rhombohedral Li4AgF5 in #166 (under biaxial strain of +1% in the (0001) plane) was studied in PET-MAD-S 1.6 (machine-learned potential), where its strain-induced change in total energy equals 0.891 meV/atom and its mean in-plane stress σ∥ (positive = tensile) equals 1.532 GPa.
Within r²SCAN, monoclinic ordered Cd0.25Zn0.75O in #6 (under biaxial strain of +1.5% in the (001) plane) (remark: doubtful: it includes the strain energy of another functional's geometry) is found to have a strain-induced change in total energy of 10.01 meV/atom.
Within GGA-PBEsol, gahnite (zinc aluminate) (+2.25% strain along [111], no Poisson relaxation) is found to have a strain-induced change in total energy of 5.442 meV/atom and a σ_uniaxial (tensile > 0) of 8.395 GPa.
trigonal GaAlNP in #156 (under biaxial strain of -1% in the (0001) plane) was studied in PET-OMAD-S+D3(BJ) (machine-learned potential), where its strain-induced change in total energy equals 2.001 meV/atom and its mean in-plane stress σ∥ (positive = tensile) equals -2.200 GPa.
Within EAM (force field), TaWMo2 in P2/m (-1% biaxial strain in the (001) plane) is found to have a strain-induced change in total energy of 4.558 meV/atom and a mean in-plane stress σ∥ (positive = tensile) of -4.549 GPa.
Within GGA-PBE, RbCl in Pm-3m (+1% biaxial strain in the (111) plane) is found to have a strain-induced change in total energy of 0.316 meV/atom and a mean in-plane stress σ∥ (positive = tensile) of 0.217 GPa.
Within r²SCAN, InN (indium nitride) (uniaxial strain ∥ [1-100]: -0.75%) is found to have a strain-induced change in total energy of 0.491 meV/atom and a σ_uniaxial (tensile > 0) of -1.185 GPa.
Within optB88-vdW, rhombohedral ordered InSe0.5S0.5 in #160 (+1.5% biaxial strain in (0001), no Poisson relaxation) is found to have a strain-induced change in total energy of 3.436 meV/atom and a mean in-plane stress σ∥ (positive = tensile) of 1.190 GPa.
cubic NaMnH3 in #221 (under biaxial strain of +1.5% in the (111) plane) was studied in MS2 (remark: not the ground state; doubtful: it includes the strain energy of another functional's geometry), where its strain-induced change in total energy equals -0.405 meV/atom.
Within PET-OMAD-S (machine-learned potential), rhombohedral GaAlO3 in #148 (+2.4% strain along [0001], no Poisson relaxation) is found to have a strain-induced change in total energy of 6.055 meV/atom and a σ_uniaxial (tensile > 0) of 8.638 GPa.
Within EAM (force field), monoclinic CoNiCu in #5 (-4.5% biaxial strain in (010), no Poisson relaxation) is found to have a strain-induced change in total energy of 64.44 meV/atom and a mean in-plane stress σ∥ (positive = tensile) of -22.76 GPa.
Within SevenNet-l3i5 (machine-learned potential), tetragonal ordered AlAs0.5Sb0.5 in #115 (-3% strain along [100], no Poisson relaxation) is found to have a strain-induced change in total energy of 7.128 meV/atom and a σ_uniaxial (tensile > 0) of -2.893 GPa.